Computed values

DFT-r2SCAN predicts that Ta3V3N10 (space group Amm2) (-0.5% biaxial strain in the (001) plane) has a volume of 11.7 Å³/atom. DFT-PBEsol gives Ca₄PdS₆ (space group R3̄c, No. 167) (remark: doubtful) a hole mass (harmonic mean over directions) of 0.648 m_e. DFT-PBEsol gives Mn₂Co₃Ge (space group P3̄m1, No. 164) a formation energy of -0.18 eV/atom. DFT-r2SCAN gives Zr3HfO8 (space group Pmm2) a mean electron effective mass of 0.87 m_e.